First-principles data

NaCl-type rubidium bromide by DFT-r2SCAN -> shear elastic modulus 7.1 GPa, Young's modulus 18.2 GPa; vs observed: shear modulus 6.5 GPa (polycrystal, 298 K), Young's modulus 17 GPa (polycrystal, 298 K)
ordered Ba1.5Ca0.5SnO3 (P-3m1) by DFT-HSE06 -> theoretical minimum direct band gap 2.87 eV, theoretical SOC-corrected band gap 2.57 eV
Sr2CuAl7 (P4mm) by r2SCAN+rVV10 -> shear elastic modulus 45 GPa, Young's modulus 109 GPa
ordered Sc4Zr0.5Ti4.5B18 (R-3m) by DFT-r2SCAN -> shear elastic modulus 242 GPa, Young's modulus 537 GPa
Ni3AuSi6 (R-3m) by DFT-r2SCAN -> K_0 165 GPa
Ba3PdBi2 (Pnma), (201) surface by r2SCAN+rVV10 (remark: may be polar) -> surface formation energy 0.64 J/m^2
KTlCO3 (C2/c) by r2SCAN+rVV10 -> formation energy from the elements -1.59 eV atom⁻¹
Ca2Ni6As5 (I4/mmm) by DFT-r2SCAN -> net magnetization 0.00 Bohr magnetons per atom
Cu24Ta8OSe31 (R3m) by r2SCANh -> net magnetization 0.00 Bohr magnetons per atom
Sc7V8TcO32 (C2) by DFT-r2SCAN -> largest atom-resolved magnetic moment 1.72 μ_B, saturation magnetization 0.00 T, FM stabilisation energy against the most favourable competing order -1 meV per magnetic atom
Mg2V4O9 (C2/c) by DFT-r2SCAN -> shear elastic modulus 96 GPa, Young's modulus 249 GPa
MoOsBe (Pnma) by DFT-r2SCAN -> shear elastic modulus 150 GPa, Young's modulus 382 GPa
Zr5S2 (C2/c), (20-1) surface by r2SCAN+rVV10 -> surface formation energy 1.63 J/m^2
Mg3In2S6 (C2/m) by DFT-r2SCAN -> theoretical density 3.70 g/cm^3, energy above the convex hull of competing phases 68 meV/atom, atomization energy per atom 3.72 eV atom⁻¹
orthorhombic bismuth metasilicate (Cmc2_1), neutral Si vacancy defect (VSi), silicon-rich environment by DFT-r2SCAN -> E_form 10.80 eV
SrBi2O6 (P-31m), neutral Bi vacancy by DFT-r2SCAN -> M_tot(with vacancy) − M_tot(pristine) 1 μ_B